{"compound": "spinel MgGa2O4", "space_group": "Fd-3m", "method": "derived from a search for surface states (r²SCAN)", "remark": "may differ on a face or cut of like energy", "share of the crystal's semilocal gap that the face keeps [%]": 84}
{"compound": "Zn5TeSe4", "space_group": "I-4", "method": "r2SCAN", "binding energy of a hydrogen-like donor [meV]": 18.0, "orbital radius of a hydrogen-like donor [Å]": 40.7, "static permittivity that screens a point charge": 9.8}
{"compound": "Fe5Ir", "space_group": "Cmmm", "method": "r2SCAN", "largest atomic moment [μB]": 2.99, "size of the spin polarisation at Fermi level [%]": 40, "lead of parallel spins over the best other order [meV per magnetic atom]": 165}
{"compound": "monoclinic GaTe", "space_group": "C2/m", "method": "r2SCAN", "electronic permittivity by r2SCAN": 8.74, "expt.": "electronic permittivity = 6.2"}
{"compound": "KSn3As3", "space_group": "Pnma", "system": "start: r²SCAN", "method": "G0W0 from r²SCAN", "least direct gap by G0W0 from r2SCAN [eV]": 1.21, "excess of the least direct gap over the band gap by G0W0 from r2SCAN [eV]": 0.23}
{"compound": "Mo12NiSi3", "space_group": "Pmmm", "method": "r2SCAN", "shear modulus [GPa]": 139, "Young's modulus [GPa]": 354}
{"compound": "La4Ir6O19", "space_group": "I23", "method": "r2SCAN", "remark": "with most of the surface rearranged", "elongation of the equilibrium shape": 1, "flatness of the equilibrium shape": 1}
{"compound": "double perovskite NaLaMgWO6", "space_group": "C2/m", "method": "HSE06", "energy of formation [eV per atom]": -2.72}
{"compound": "La3YTi4O14", "space_group": "R-3m", "method": "HSE06", "volume [Å³ per atom]": 12.5}
{"compound": "CdInAlO4", "space_group": "Imma", "method": "r2SCAN", "bulk modulus [GPa]": 163}
{"compound": "V4SiSb2", "space_group": "I4/mcm", "method": "r2SCAN", "volume [Å³ per atom]": 16.9}
{"compound": "Ca2CdN2", "space_group": "I4/mmm", "system": "(110) surface", "method": "the study of adsorption in HSE06 (starting from r²SCAN's structures)", "adsorption energy of O by HSE06 [eV]": 1.261}
{"compound": "Li2SiF6(11-20)", "space_group": "P321", "method": "HSE06, as a correction to r²SCAN+rVV10", "ionisation energy by HSE06 [eV]": 10.40, "electron affinity by HSE06 [eV]": -0.74}
{"compound": "calcite-type InBO3", "space_group": "R-3c", "system": "(10-14) surface", "method": "r²SCAN+rVV10", "ionization potential [eV]": 7.14}
{"compound": "Ga4SiS4", "space_group": "Pa-3", "system": "(210) surface", "method": "r2SCAN", "surface energy [J/m²]": 0.76}
{"compound": "SmNbO4(010)", "space_group": "C2/c", "method": "HSE06, as a correction to r²SCAN+rVV10", "remark": "4f levels left out", "ionisation energy by HSE06 [eV]": 8.21, "electron affinity by HSE06 [eV]": 2.99}
{"compound": "Pt2CuAl", "space_group": "P4/mmm", "method": "r2SCAN", "bulk modulus [GPa]": 218}
{"compound": "La7Ta3W4O30", "space_group": "P-1", "method": "r²SCAN+rVV10", "shear modulus [GPa]": 65, "Young's modulus [GPa]": 166}
{"compound": "RaPd6Ga4", "space_group": "P-6m2", "method": "r2SCAN", "bulk modulus [GPa]": 116}
{"compound": "Pd2Cu3", "space_group": "P4/mmm", "method": "r2SCAN", "bulk modulus [GPa]": 172}
{"compound": "Ba3ZrO5", "space_group": "I4/mcm", "method": "G0W0 from r²SCAN", "computed band gap by G0W0 [eV]": 4.61}
{"compound": "K2SnTe3", "space_group": "P-1", "method": "r²SCAN+rVV10", "net moment [μB per atom]": 0.00}
{"compound": "BaRh2Si2", "space_group": "P21/c", "method": "r2SCAN", "volume [Å³ per atom]": 20.4}
{"compound": "Co2PS3", "space_group": "P2_1", "method": "r2SCAN", "shear modulus [GPa]": 96, "Young's modulus [GPa]": 232}
{"compound": "SrV2O6", "space_group": "Pnma", "system": "neutral V vacancy, V-rich", "method": "r²SCAN+U", "defect formation energy [eV]": 10.01}
{"compound": "Cd3(PO4)2(011)", "space_group": "P2_1/c", "method": "r2SCAN", "ionization potential [eV]": 6.99}
{"compound": "K2MgCl4", "space_group": "I4/mmm", "method": "r²SCAN+rVV10", "net moment [μB per atom]": 0.00}
{"compound": "HgIn2Se4", "space_group": "I-4", "method": "the study of doping limits (r²SCAN+rVV10, against HSE06's band edges)", "n-type doping limit below the conduction-band bottom [eV]": -0.41, "p-type doping limit above the valence-band top [eV]": 0.73}
{"compound": "Ti3B4(001)", "space_group": "Immm", "method": "RPBE", "adsorption energy of N by RPBE [eV]": -2.63}
{"compound": "BaCu2GeTe4", "space_group": "Ama2", "method": "r²SCAN+rVV10", "computed band gap [eV]": 0.00}
{"compound": "Rb2WF6", "space_group": "I4/mmm", "method": "r²SCAN+U", "density [g/cm³]": 4.73, "energy above competing phases [meV/atom]": 33}
{"compound": "Ba2AlSi", "space_group": "Amm2", "system": "(001) surface", "method": "RPBE", "adsorption energy of N by RPBE [eV]": -0.71}